compound, space group, system, lab value, theory, remark, result
GaAlPSb, "P3m1, No. 156", +1.12% shear strain between [1-100] and [0001], -, MACE-MPA-0 (machine-learned potential), without LO-TO splitting, ω_max(Γ) 407 1/cm
InAlN2, "P3m1, No. 156", -0.75% biaxial strain in the (0001) plane, "Al0.5In0.5N (alloy, wurtzite, P63mc): optical gap = 2.56 eV (film, sputtered on sapphire, degenerate n-type 10^20-10^21 cm-3, Burstein-Moss shifted)", GW (G₀W₀@PBE), -, calculated smallest valence-to-conduction band gap at the same k-point 2.003 eV
Sc2GeSiO7, Cm, +1.6% biaxial strain in the (001) plane, -, rigid-ion Morse (force field), -, "ΔE vs. the undeformed cell 3.819 meV atom⁻¹; average in-plane normal stress (+ tensile, − compressive) 3.090 GPa"
gamma-indium monoselenide, -, -, -, vdW-DF-cx, -, cell volume per atom 29.5 Å^3/atom
Ga8SnGeO16, P-1, -1% biaxial strain in the (010) plane, -, GFN1-xTB (tight binding), -, "ΔE vs. the undeformed cell 1.283 meV atom⁻¹; average in-plane normal stress (+ tensile, − compressive) -1.882 GPa"
Hf3TiC4, "Pmmm, No. 47", -, -, PBE, -, DOS near EF (about ±0.2 eV) 0.137 states/eV per atom
La2TlCoO6, P21/c, -, -, PBE+U, -, ΔHf -2.50 eV atom⁻¹
GeBiSbTe4, -, ultrathin sheet, -, HSE06@PBE, -, calculated Eg 0.71 eV
Sr4ZrSn3O12, "Pmmm, No. 47", at 2 GPa, -, mBJ, -, conduction-band effective mass 0.35 m₀
Mg2Cd2SeTe3, "Amm2, No. 38", +1% uniaxial strain along [001], -, PBE, -, ΔE vs. the undeformed cell 0.230 meV atom⁻¹; tension-positive uniaxial stress 0.230 GPa
scandium niobate (ScNbO4), "P-4m2, No. 115", -, -, r2SCAN, -, mh* (harmonic average over directions) 1.408 m₀
Ti2InC, P63/mmc, -, "a = 3.13, c = 14.06 Å (MAX phase), density = 6.2 g/cm³ (theoretical density from lattice parameters)", PBE, -, unit cell dimension a 3.145 angstrom; c lattice constant 14.21 angstrom; mass per unit volume 6.073 g/cm3; avg. NN distance rNN 2.357 angstrom